Compound; Space group; Functional; Result
tetragonal PrCoSb2; P4/nmm, tetragonal; DFT-r2SCAN; volume 24.1 Å³/atom
Cu2BeGeS4; I-42m; DFT-HSE06; computed least direct gap 1.62 eV
clinopyroxene magnesium metagermanate; C2/c, monoclinic; AMSET without the carriers' screening of phonons (r2SCAN's bands fitted to HSE06's, with spin-orbit coupling); "share of polar phonons in the pure crystal's scattering of electrons at 900 K 99 %; ratio of the best axis's peak power factor with electrons at 900 K by AMSET to the worst axis's at that doping 1.2; peak power factor with electrons at 900 K by AMSET along the best axis 2.4 μW/(cm K²); conductivity with 10¹⁹ electrons per cm³ at 900 K by AMSET 15 S/cm; mobility with 10¹⁹ electrons per cm³ at 900 K by AMSET 9 cm²/(V s)"
orthorhombic AgInSeS; I212121, orthorhombic; HSE06 with spin-orbit coupling where it matters, at 300 K; density-of-states mass of the holes in HSE06 0.76 mₑ